Calculated properties

initially bare 4H-SiC(11-20), after adsorbing 14.9 S per nm², reaction S(g) → S(surface), 1.07 nm² cell by HSE06//r2SCAN+rVV10 (remark: r2SCAN+rVV10 missed its lab check on metals; a rebuilt layer, which a real surface needn't reach) -> mean reaction energy (from zero up to this coverage) -3.59 eV
clean Nb(110) surface after uptake of 13.0 N atoms/nm², reaction NH3(g) → N(surface) + 3/2 H2(g), 0.92 nm² surface cell by r2SCAN+rVV10 (remark: this method missed its lab check; a rebuilt layer, which a real surface needn't reach) -> mean reaction energy (from zero up to this coverage) -1.88 eV